Computed values

| compound | case | method | remark | result |
|---|---|---|---|---|
| MoO2I2* on NH-precovered Mo(110), 10.7 NH nm⁻² | periodic surface cell of 1.12 square nanometres | rev-vdW-DF2 | the layer rearranges into a higher form than its reference, and a lower one may exist | net Bader charge on the adsorbate -1.30 e; work function change on adsorption 1.66 eV; highest harmonic wavenumber of the adsorbate 910 cm-1 |
| Co(CO)3(NO) adsorbed on a silicon-terminated CoSi2(111) slab precovered with 8.1 hydrogen atoms per nm² | periodic surface cell of 1.12 square nanometres | rev-vdW-DF2 | the layer rearranges into a lower form than its reference | net Bader charge on the adsorbate -0.05 e; work function change on adsorption -0.05 eV; highest harmonic wavenumber of the adsorbate 2069 cm-1 |
| CuI adsorbed on Al-terminated θ-CuAl2(001) precovered with 15.7 Al per nm² | 1.46 nm² cell | rev-vdW-DF2 | the surface itself rearranges; it may split as it lands | net Bader charge on the adsorbate -1.92 e; work function change on adsorption 0.16 eV; highest harmonic wavenumber of the adsorbate 169 cm-1 |
| HI* on C2H5-precovered Ru(0001), 5.9 C2H5 nm⁻² | periodic surface cell of 1.02 square nanometres | rev-vdW-DF2 | - | net Bader charge on the adsorbate -0.03 e; work function change on adsorption 0.34 eV; highest harmonic wavenumber of the adsorbate 2002 cm-1 |
| Hf(NH3)Cp2 adsorbed on Hf/N-terminated HfN(100) | - | rev-vdW-DF2 | some starts fell apart, so it may be short-lived | net Bader charge on the adsorbate -1.27 e; work function change on adsorption (one adsorbate per 1.54 nm²) -0.21 eV; highest harmonic wavenumber of the adsorbate 3403 cm-1 |
| NH2 on Ir(211) at an initial Cp coverage of 1.6 nm⁻² | periodic surface cell of 1.82 square nanometres | rev-vdW-DF2 | - | net Bader charge on the adsorbate -0.25 e; work function change on adsorption -0.23 eV; highest harmonic wavenumber of the adsorbate 3452 cm-1 |
| Rh(C2H4)2(C5H7O2) on CH3-precovered Rh(211) (5.6 CH3 per nm²) | 1.78 nm² cell, acac: acetylacetonate | rev-vdW-DF2 | - | net Bader charge on the adsorbate -0.26 e; work function change on adsorption -0.47 eV; highest harmonic wavenumber of the adsorbate 3105 cm-1 |
| CHC adsorbed on the Al/Cu-terminated (001) surface of η2-CuAl, indexed with b < c < a | - | rev-vdW-DF2 | - | net Bader charge on the adsorbate -1.06 e; work function change on adsorption (one adsorbate per 1.23 nm²) -0.10 eV; highest harmonic wavenumber of the adsorbate 3254 cm-1 |